DFT results

Compound; Symmetry; Case; Functional; Remark; Result
monolayer H-terminated Si(111) (one H per top Si atom) after adsorbing 3.5 HF molecules per nm²; -; 1.15 nm² cell; HSE06//r2SCAN+rVV10; "a rebuilt layer, which a real surface needn't reach; r2SCAN+rVV10 missed its lab check on level shifts"; change in vacuum level on surface modification, aligned to the potential in the slab interior 0.53 eV
c-Si (Fd-3m) at a substitutional Te doping level of 9.2×10²⁰ cm⁻³ (atomic fraction 1.85%); -; periodic array of neutral dopants, at the undoped r2SCAN lattice, no spin-orbit coupling; LAK on r2SCAN geometries; not checked against measurements; "energy shift of the top of the valence band on doping, with the cores of the host atoms lined up -0.099 eV; fraction of spectral weight preserved at the valence band edge 98 %; percentage contribution of tellurium to the valence band maximum (VBM) 3.1 %; shift of the conduction band minimum on doping, referenced to the host atomic cores -0.186 eV; unfolded spectral weight of the conduction band minimum 81 %; Te character at the bottom of the conduction band 9.0 %"
gas-phase dissociative electron attachment e⁻ + Ta(NEt)F3 → TaF3⁻ + NEt; -; -; ωB97M-V//ωB97X-D3(BJ); not checked against measurements; thermochemical onset at 0 K 4.93 eV
Si(OEt)4 adsorbed on a free monolayer of MoS2; -; coverage 0.72 per nm², intact; r2SCAN+rVV10; -; "adsorption-induced deformation energy of the surface 0.00 eV; ΔE_def of the adsorbate 0.08 eV; interaction energy between the deformed adsorbate and the deformed surface -0.79 eV; Ec^nl contribution to E_ads -0.60 eV"
molybdenum disilicide (MoSi2); #139; Zn dopant on a Si site (ZnSi); GGA-PBEsol; not checked against measurements; "relative formation energy of Zn (most stable site = 0) under extreme Mo-rich conditions, at which a native defect forms at no energy cost 0.00 eV; relative formation energy of Zn (most stable site = 0) under extreme Si-rich conditions, at which a native defect forms at no energy cost 2.04 eV; formation energy relative to the most stable Zn site, at the midpoint of the chemical potential range 0.00 eV"
a shorted capacitor of polar (Pca21) Hf0.5Zr0.5O2 (001) between Ti-ended TiN(111) electrodes; -; 8 cation planes thick, ordered alloy, rock-salt TiN strained to fit the film, abrupt single-domain model, polarization counted from cubic fluorite, with 1/6 O removed for each outermost cation at its top interface, polarized toward the top interface; PBEsol with a finer k-mesh on r2SCAN+rVV10 geometries; "the same calculation in HSE06 missed its lab check; a band edge is near the Fermi level in r2SCAN+rVV10, so carriers may spill into the film"; "n-type Schottky barrier with polarisation pointing away from the interface 0.69 eV; n-type SBH (polarization into the interface) 0.27 eV; Φp (P pointing away from the interface) 3.33 eV; EF − EV at the interface that the polarisation points towards 3.74 eV"
Cr single atom on pristine 1H-phase WS2 monolayer, free-standing; -; -; r2SCAN+rVV10; this method missed its lab check; "maximum binding energy over all sites, relative to the free atom (positive = bound) 1.04 eV; energy at the penetration transition state, referenced to the free atom 2.60 eV; lowest-energy-site energy with respect to bulk chromium 2.71 eV; energy of the penetration transition state referenced to bulk Cr 6.35 eV"
scandium trialuminide (Al3Sc); #221; C interstitial (C_i), most stable site, C next to 4 Al and 2 Sc, C taken from CH4 with release of H2; PBEsol on rescaled r2SCAN geometries; not checked against measurements; "energy of solution ΔE_sol (ZPE not included) 2.35 eV; zero-point-corrected dissolution energy (zero-point term from r²SCAN) 1.81 eV"
SiMe3(NHSiMe3) adsorbed on bare θ-TaN(0001), ending in Ta; -; coverage 1.12 per nm², intact; r2SCAN+rVV10; "the surface is metastable, as it has a lower form; at best metastable, as a reacted form is lower in r2SCAN+rVV10"; "adsorption-induced deformation energy of the surface 0.27 eV; ΔE_def of the adsorbate 0.60 eV; interaction energy between the deformed adsorbate and the deformed surface -1.84 eV; Ec^nl contribution to E_ads -0.92 eV"
single V adatom on a free-standing h-BN monolayer containing a single N vacancy; -; -; HSE06+rVV10 on r2SCAN+rVV10 geometries; "not checked against measurements; the top is a crossing of two electronic states; a trap on the path costs more to leave; from below, a trap on the path costs more to leave; assumes that the spin changes freely; leaving the opening costs more"; "permeation barrier through the sheet from the upper side, relative to the adsorption site where the atom lands 1.97 eV; penetration barrier from below, relative to the landing site 1.97 eV"
bare TiN(100); -; "surface Ti atom (bonded to 5 N, and to F of the adsorbate; 0.1 Å above the adsorbate-free surface's top heavy atom; one of 4 alike) beside reacted SF6 (split into F2S (with no bond to the surface) and 4 × F (on Ti)), coverage 0.86 per nm²"; r2SCAN ΔSCF on r2SCAN+rVV10 geometries; "its lab check passed, but had no case like this; other products may be lower"; "Ti 2p3/2 chemical shift referenced to the substrate's own Ti 2p3/2 line 0.94 eV; Ti 2p3/2 XPS shift due to initial-state effects, measured from the substrate's own peak 0.81 eV; final-state component of the Ti 2p3/2 CLS (referenced to the substrate line) 0.13 eV"
InGaZnO4 (amorphous); -; "O atom (neighbours Ga at 1.91 Å (which has 4 O), Ga at 2.01 Å (4 O), Zn at 2.07 Å (5 O), In at 2.16 Å (5 O); 2.56 Å from the defect) at an O vacancy holding one H (charge +1; as H on metal; the missing O was bonded to 3 In and 1 Ga; nearest metals Ga at 1.9 Å, In at 2.2 Å, In at 2.4 Å, In at 2.6 Å and Ga at 3.6 Å)"; r2SCAN meta-GGA; "not checked against measurements; a learned potential made the glass; without the cell's charged background, about 0.2 eV higher per unit of positive charge; with the core hole its sign may differ"; "O 1s binding energy shift in the initial-state approximation, relative to the O mean in the pristine film 0.92 eV; initial-state contribution to the O 1s binding energy shift, referenced to the same atom with no defect present 0.39 eV"
dissociative ionization of gaseous GaClI into GaI + Cl⁺ + 2 e⁻ by electron impact; -; -; PBE0-D3(BJ)//ωB97X-D3(BJ); not checked against measurements; thermochemical onset at 0 K 15.25 eV
amorphous oxide with a metal composition of In:Ga:Zn = 3:1:2; -; O atom (bonded to 3 In and 1 Zn at 1.99 to 2.31 Å), defect-free, quenched sample 7; HSE06 on r2SCAN geometries; "such values missed their lab check; a learned potential made the glass"; C_Q(¹⁷O) 2.78 MHz
gas-phase dissociation Hf(NH2)2(NMe2) → Hf(NH2)(NMe2) + NH2; -; -; ωB97M-V//ωB97X-D3(BJ); not checked against measurements; D_0 4.25 eV
AlO* → Al* + O* on Al-terminated RuAl(100); -; -; harmonic transition-state theory on r2SCAN+rVV10//rev-vdW-DF2; the same calculation in rev-vdW-DF2 missed its lab check on barriers; "lg(k_fwd/s⁻¹) at 200 °C -2.2; lg(k_fwd/s⁻¹) at 300 °C 0.4; lg(k_fwd/s⁻¹) at 400 °C 2.2; log10 of the site-normalized backward rate constant in s⁻¹ at unit coverages, 300 °C 8.6"
CaZn2Al2; #139; -; GGA-PBEsol; not checked against measurements; "(ħω_p,a)² 41.9 eV²; square of the intraband plasma energy along the c axis 35.3 eV²"
Pd3Be; Cmcm; r2SCAN structure, axes a < c < b; LAK + Boltzmann transport with a constant relaxation time; the same calculation in r2SCAN missed its lab check on Hall coefficients for a constant mean free path; "ordinary Hall coefficient R0 at 295 K in a weak field parallel to a (negative for electron-like carriers) -1.89 ×10⁻¹⁰ m³/C; ordinary low-field Hall coefficient RH for B ∥ b at 295 K (negative for electrons) -2.16 ×10⁻¹⁰ m³/C; weak-field ordinary Hall constant at 295 K for a c-axis field (positive if hole-like) -1.57 ×10⁻¹⁰ m³/C; ordinary RH at 295 K (low-field limit, directional average, negative if electron-like) -1.88 ×10⁻¹⁰ m³/C"
gas-phase ion-pair dissociation e⁻ + WCl2Br → WClBr⁺ + Cl⁻ + e⁻; -; -; B2GP-PLYP-D3(BJ)//ωB97X-D3(BJ); not checked against measurements; thermochemical onset at 0 K 8.82 eV
freestanding WSe2 monolayer with adsorbed OH; -; coverage 0.66 per nm², intact; r2SCAN+rVV10; -; "shortest adsorbate–surface O–Se distance 2.17 angstrom; largest change in oxygen-hydrogen bond length on adsorption -0.004 angstrom"
CH3NH2* → CH2NH2* + H* on Al/Ir-terminated IrAl(110); -; -; rev-vdW-DF2; not checked against measurements; reaction energy for separately adsorbed reactants and products -0.17 eV
a 5-layer stack of BN in Ab Ca Ac Ca Ac stacking; -; sites lettered from the bottom, anions in capitals; r2SCAN+rVV10; not checked against measurements; "conduction band minimum at M relative to the top vacuum level -1.219 eV; share of the CBM partial charge density in layer 1 from the bottom 6 %; share of the CBM partial charge density in layer 2 from the bottom 22 %; share of the CBM partial charge density in layer 3 from the bottom 37 %; share of the CBM partial charge density in layer 4 from the bottom 28 %; share of the CBM partial charge density in layer 5 from the bottom 7 %"
gas-phase ion-pair dissociation e⁻ + SiClBrI2 → SiClI2⁺ + Br⁻ + e⁻; -; -; CCSD(T)//ωB97X-D3(BJ); not checked against measurements; thermochemical onset at 0 K 7.76 eV
amorphous SiO2 with 4.1 OH per nm²; -; band of the bend of OH bonded to Si (one mode per cell) at the reacting site after the step O-H* + SiPh(OMe)3 → O-SiPh(OMe)2* + MeOH, 1.5 nm² cell; GGA-PBEsol; "not checked against measurements; one small patch, and a learned potential made the glass; the product may have lower forms; rough, from few k-points"; absolute IR intensity A per cell (E ∥ surface, both directions summed) 38 km/mol
an isolated pair of neutral Ga and Ta atoms; -; lowest electronic state found, positive if the Ta end is positive; scalar-relativistic r2SCAN; -; "electric dipole moment at an internuclear distance of 1.4 Å 2.74 D; electric dipole moment at an internuclear distance of 1.5 Å 2.56 D; electric dipole moment at an internuclear distance of 1.6 Å 2.30 D; electric dipole moment at an internuclear distance of 1.8 Å 1.78 D; electric dipole moment at an internuclear distance of 2 Å 2.07 D; electric dipole moment at an internuclear distance of 2.2 Å 1.59 D"
bare Pt(111); -; one impact of a neutral 6.8 eV Xe atom, incident at 45° from the normal, on a line that passes 1.17 Å from Pt at the top and 1.94 Å from Pt at the top, slab at 0 K, at the moment of the greatest force on the projectile; r2SCAN molecular dynamics; one trajectory, not a mean; "instantaneous force on the projectile 11.5 eV/Å; distance from the impinging particle to its closest platinum neighbor 2.17 angstrom; instantaneous penetration depth of the projectile from the topmost host atom (negative above it) -1.87 angstrom; kinetic energy of the projectile 2.84 eV"
gaseous CuCl; -; name: copper monochloride; ωB97X-D3(BJ); -; R_Cu–Cl 2.084 angstrom
Nb4O5; #137; -; rev-vdW-DF2; "open d shells are described poorly without a U; on a k-mesh that can miss the band edges"; calculated energy gap 0.0 eV
Fe–Bi pair (neutral atoms, isolated); -; lowest electronic state found, relative to the separate atoms; scalar-relativistic MP2; "not checked against measurements; lacks spin-orbit coupling, which matters here"; "energy relative to the separated atoms at R = 1.8 Å 5.335 eV; energy relative to the separated atoms at R = 2 Å 1.149 eV; energy relative to the separated atoms at R = 2.2 Å -0.382 eV; energy relative to the separated atoms at R = 2.4 Å -0.627 eV"
anion dissociation (RhF3⁻ → RhF2 + F⁻, gas phase); -; -; ωB97M-V//ωB97X-D3(BJ); "not checked against measurements; a ground state's spin is unsure"; 0 K dissociation energy 2.78 eV
reaction RhCp(CO)* → Rh(CO)* + (Cp)* on Rh(211); -; -; r2SCAN+rVV10//rev-vdW-DF2; "this method puts whole depositions too far uphill; the slab's lower magnetic state isn't used"; reaction energy for separately adsorbed reactants and products 0.03 eV
F impurity at the hcp Ru (10-11)[1-210] symmetric tilt GB; -; substituting for Ru, 2.53 solute atoms per nm²; PBEsol + Landauer transport; the same calculation in r2SCAN missed its lab check on pure metals' clean boundaries; "change in specific resistance relative to the clean grain boundary 0.364 fΩ m²; areal resistance 0.647 fΩ m²; ⟨R⟩, average electron reflection probability 51.1 %; G/A (Landauer) 0.7903 ×10¹⁵ S/m²"